DFT results

HfBe2 (P6/mmm)
functional: r²SCAN
net magnetization: 0.00 Bohr magnetons per atom

InZr6N4 (Cmcm)
functional: r²SCAN
net magnetization: 0.00 Bohr magnetons per atom

Ti4C3 (C2/m)
functional: r2SCAN+rVV10
net magnetization: 0.00 Bohr magnetons per atom

Y3VCo8 (R3m)
functional: r²SCAN
net magnetization: 0.74 Bohr magnetons per atom

tetragonal HfO2
functional: r²SCAN
net magnetization: 0.00 Bohr magnetons per atom

Ba3SnO4 (Pmn2_1)
functional: r²SCAN
net magnetization: 0.00 Bohr magnetons per atom

Li23AgNb8O32 (Cm)
functional: HSE06
net magnetization: 0.00 Bohr magnetons per atom

MgPd6Al8 (R-3)
functional: r²SCAN
net magnetization: 0.00 Bohr magnetons per atom

Ti7Co16PbGe8 (Fm-3m)
functional: r²SCAN
net magnetization: 0.50 Bohr magnetons per atom

Y4TaN5 (I4)
functional: r2SCAN+rVV10
net magnetization: 0.00 Bohr magnetons per atom

Li3Mg4Ga (R-3m)
functional: r²SCAN
net magnetization: 0.00 Bohr magnetons per atom

CdAlSbS (Pca21)
functional: r²SCAN
net magnetization: 0.00 Bohr magnetons per atom

CdI2-type MnI2
functional: r2SCAN+rVV10
net magnetization: 0.00 Bohr magnetons per atom

Ti3Ga3C5 (P6_3/mmc)
functional: r²SCAN
net magnetization: 0.00 Bohr magnetons per atom

Sb4S3 (R-3m)
functional: r2SCAN+D4
net magnetization: 0.00 Bohr magnetons per atom

CaSmAlO4 (I4mm)
functional: r2SCAN+rVV10
remark: 4f moments left out
net magnetization: 0.00 Bohr magnetons per atom

Mg2TeS (I-42d)
functional: r2SCAN+rVV10
net magnetization: 0.00 Bohr magnetons per atom

Cd3V2O8 (Pmc2_1)
functional: r²SCAN
net magnetization: 0.00 Bohr magnetons per atom

Y4C5 (Pmc2_1)
functional: r²SCAN
net magnetization: 0.00 Bohr magnetons per atom

cubic Zr2C
functional: r²SCAN
net magnetization: 0.00 Bohr magnetons per atom

La5AgTe4 (I4/m)
functional: r²SCAN
net magnetization: 0.00 Bohr magnetons per atom

BaSr7Ta32O88 (P312)
functional: r²SCAN
net magnetization: 0.00 Bohr magnetons per atom

ScTaC (P3m1)
functional: r2SCAN+rVV10
net magnetization: 0.13 Bohr magnetons per atom

Ba2W2N5 (P21/c)
functional: r²SCAN
net magnetization: 0.00 Bohr magnetons per atom

AgCuCdGeSe4 (I-4)
functional: r²SCAN
net magnetization: 0.00 Bohr magnetons per atom

ScZn15Ge16P32 (I-4)
functional: r²SCAN
remark: the magnetic order is undecided
net magnetization: 0.01 Bohr magnetons per atom

LiSbS (P4/nmm)
functional: r2SCAN+rVV10
net magnetization: 0.00 Bohr magnetons per atom

VCr (Pm-3m)
functional: PBEsol
net magnetization: 0.00 Bohr magnetons per atom

BaSO4 (Pnma)
functional: r²SCAN
net magnetization: 0.00 Bohr magnetons per atom

Ba5Cd2Sb4O2 (C2/m)
functional: r2SCAN+rVV10
net magnetization: 0.00 Bohr magnetons per atom

Bi8Te3 (R-3m)
functional: r²SCAN
net magnetization: 0.00 Bohr magnetons per atom

LaIn8Ga16Al7O48 (C2)
functional: r2SCANh
net magnetization: 0.00 Bohr magnetons per atom